* zinc-blende SiGe (space group F-43m), V(Si)-V(Ge) associate, an ordered alloy, charge +1, spin 1/2, about Cs symmetry, nucleus: Si with 4 Ge at 2.39 to 2.43 Å, 3.92 Å from the atom with the most spin, mean of 2 alike: PBEsol on HSE06 geometries (remark: the isotropic part lacks core polarization) isotropic hyperfine constant a(²⁹Si) -11.7 MHz, ²⁹Si anisotropic HFCC A_aniso (A∥ = A_iso + 2A_aniso) -1.80 MHz
* CoCl2 (10-14), reaction Co* + 2 Cl* + 2 NH3(g) → Co vacancy + CoCl2(NH3)2(g) at a top Co atom (originally bonded to 5 Cl), 1.49 nm² cell: HSE06-D3(BJ)//r2SCAN+rVV10 (remark: not checked against measurements; another spin state is close in energy) ΔE_overall per atom removed 0.72 eV
* gas-phase electron-impact dissociative ionization GeF(NH2) + e⁻ → F⁺ + Ge(NH2) + 2e⁻: r2SCAN-D4//ωB97X-D3(BJ) (remark: not checked against measurements) reaction threshold energy from thermochemistry at 0 K 23.01 eV
* alpha-quartz SiO2 (space group P3221), interstitial Pt, net spin 0 μB at charge 0 and 1 μB at charge -1: r2SCAN meta-GGA (remark: one charge is never the lowest (negative U); such values missed their lab check) structural relaxation energy of the q = 0 state from the atomic positions of the q = -1 state 2.00 eV